Simulation summary

| crystal | system | theory | result |
|---|---|---|---|
| m-ZrO<sub>2</sub> | defect pair of carbon incorporated on the oxygen sublattice and yttrium incorporated on the zirconium sublattice, charge 0, at a 3-fold site of O, C1 symmetry | DFT (r2SCAN) | C-O bond distance at the defect site 1.447 angstrom; total magnetic moment (spin contribution) 1 μB |
| Pt(111) (clean surface) | C atom (bonded to O and 2 C, and to Pt of the surface) of intact adsorbed acetylacetone (enol), coverage 0.94 per nm² | r2SCAN+rVV10 | bonded C–O distance 1.37 angstrom; minimum bond distance r<sub>min</sub>(C–C) 1.50 angstrom; upper end of the C–C bond-length range 1.51 angstrom; d(C–Pt_surf) 2.13 angstrom; height h above the top non-H atom of the adsorbate-free slab 2.1 angstrom |